First-principles data

- Sr7Cu16CdSi8Se32 in C2, (121) surface: DFT-r2SCAN surface energy γ 0.35 J m-2
- BaTa₂Se₄ in Pbcm, (100)-oriented surface: DFT-r2SCAN (remark: perhaps lowered by a distortion) surface energy γ 0.56 J m-2
- RbMo2O4 in C2/c: DFT-r2SCAN shear modulus 41 GPa, modulus of elasticity in tension 109 GPa
- NaMg₂AlB₄ in P6₃/mmc: DFT-r2SCAN compression modulus 89 GPa
- Ni₃SiTe₅ in P31m: DFT (LDA) atomic volume 20.6 Å³ per atom
- HfMnSi in Pnma: DFT-r2SCAN compression modulus 138 GPa
- KSbO₂ in C2/c: DFT-HSE06 calculated VBM–CBM gap 2.82 eV
- Pd2Cd3 in P2/m: r2SCAN+rVV10 compression modulus 115 GPa
- Ru₂GaAs in P2₁: DFT-HSE06 calculated VBM–CBM gap 0.48 eV
- Nb₅C₄H in I4/m: DFT-r2SCAN compression modulus 271 GPa
- CaMgTeSe in P2₁/m: r2SCAN+rVV10 atomic volume 25.9 Å³ per atom
- La₅Ni₂Pd₂In in P2/m: DFT-r2SCAN shear modulus 16 GPa, modulus of elasticity in tension 44 GPa
- Pd₁₁Ge₂Te₂ in Fd-3m: r2SCAN+rVV10 shear modulus 40 GPa, modulus of elasticity in tension 111 GPa
- LiTa3Os4 in I4/mmm, (001) surface: DFT-r2SCAN surface energy γ 3.09 J m-2
- Ga₂₃Si₂As₁₂P₁₁ in Cm: DFT-HSE06 atomic volume 21.6 Å³ per atom
- TiO2 in Fd-3m: DFT-r2SCAN stabilization energy due to electron self-trapping 0.15 eV, self-trapped electron level depth 0.74 eV, depth of the small electron polaron state localised on titanium 0.74 eV
- Sr4Ga6O13 in I-43m: DFT-HSE06 calculated VBM–CBM gap 4.31 eV
- PbO₂ (lead dioxide) in P-3m1: r2SCAN+rVV10 shear modulus 30 GPa, modulus of elasticity in tension 78 GPa
- ordered HfRu₂Sn₀.₅Ge₀.₅ in P4/mmm, (113)-oriented surface: DFT-r2SCAN surface energy γ 2.39 J m-2
- Li3Mg2Be2Al3S10 in P21: DFT-HSE06 calculated VBM–CBM gap 5.18 eV
- MgMnSiO₄ (magnesium manganese silicate) in Pnma: r2SCAN+U formation enthalpy -2.85 eV per atom
- AcNi2As2 in Pnma: DFT-PBEsol net magnetization 0.00 μB per atom
- CuAlTe2 in P-3m1: DFT-r2SCAN net magnetization 0.00 μB per atom
- KBa₂Au₄ in I-42d: DFT-r2SCAN atomic volume 32.6 Å³ per atom